Simulation summary

amorphous InGaZnO₄ quenched at 270 K/ps, O atom (bonded to 2 Ga and 2 Zn at 1.85 to 2.08 Å), quenched sample no. 8, free of defects
functional: HSE06 on r2SCAN geometries
remark: such values missed their lab check; a learned potential made the glass
¹⁷O C_Q: -3.07 MHz